## S substituting for Al at the coincidence interface of Al-terminated θ-CuAl2(001) with Ta-terminated WC-type TaN(0001), one solute atom per 1.08 nm², matched at 3:15 surface cells, rotated by 15°, TaN strained by 0.1% and -3.7%
r2SCAN meta-GGA results
remark: not checked against measurements; an idealized interface, with no sites tried inside the TaN; the host has moments that may be an artifact; the conductor would break within itself first; the fracture surfaces are metastable
energy change on moving a substitutional solute atom from bulk CuAl₂ to the TaN fracture surface: -4.22 eV